Simulation summary

Task: estimate the B2GP-PLYP-D3(BJ)//ωB97X-D3(BJ) result for the gas-phase dissociative electron attachment e⁻ + HfCp2(OMe) → HfCp(OMe) + Cp⁻ (remark: not checked against measurements).
Answer: thermochemical threshold energy at 0 K 2.70 eV

Q: What does r2SCAN-D4//ωB97X-D3(BJ) give for the gas-phase dissociative electron attachment e⁻ + ZnEt2(SMe2) → ZnEt(SMe2)⁻ (as loosely held pieces) + C2H5 (remark: not checked against measurements)?
A: The thermochemical threshold energy at 0 K is 1.93 eV.

Task: estimate the PBE0-D3(BJ)//ωB97X-D3(BJ) result for the gas-phase dissociative ionization e⁻ + SbH2(NEtMe) → SbH2 + NEtMe⁺ (rearranged) + 2 e⁻ (remark: not checked against measurements).
Answer: thermochemical threshold energy at 0 K 7.18 eV

Q: What does PBE0-D3(BJ)//ωB97X-D3(BJ) give for free-electron capture by gas-phase N$_2$H$_4$ with loss of neutral NH$_2$ to form NH$_2$⁻ (parent molecule: hydrazine) (remark: not checked against measurements)?
A: The thermochemical threshold energy at 0 K is 2.17 eV.